- N on Si's site with added H near the interface of nitrided SiO2 on Si(001), 2.6 Å into the Si from interface 1: TASK (remark: one site in one model; one charge is only metastable; includes a wider rearrangement of the stack; the same calculation in HSE06 missed its lab check) thermodynamic transition level ε(-1/-2) relative to the Si valence band maximum 1.36 eV
- V_O near the Al₂O₃/Si(001) interface, 1.0 Å into the amorphous Al2O3 from interface 2, the lower (001) face of Si against Al2O3, at a site bonded to 2 Al + 1 Si: TASK (remark: one site in one model; one charge is only metastable; a nearby site is lower; a lower state of another sort isn't counted; a lower structure may be missing; the same calculation in HSE06 missed its lab check) thermodynamic transition level ε(+2/0) relative to the Si valence band maximum -0.61 eV